Ba$_2$CaGaTe$_5$ in Cmc2$_1$
functional: r²SCAN+rVV10
Te 5s-band center vs. VBM (occupied states): -10.24 eV
per-atom electron population of the occupied Te(5p) states: 4.9
Te 5p-band center vs. VBM (occupied states): -1.69 eV

Rb$_2$NaTl$_3$Cl$_6$ in C2/m
functional: r²SCAN+rVV10
Cl 3p-band center vs. VBM (occupied states): -1.46 eV